ordered ZnS₀.₇₅Se₀.₂₅ (space group P4̄m2, #115) by SG4 => average electronic part of the relative permittivity 6.364, isotropically averaged refractive index n(λ → ∞) 2.523, signed birefringence (n_ε − n_ω) -0.008
Sr₂MgSbAs (space group Cmc2₁, #36) by r2SCAN meta-GGA => average electronic part of the relative permittivity 7.967, isotropically averaged refractive index n(λ → ∞) 2.822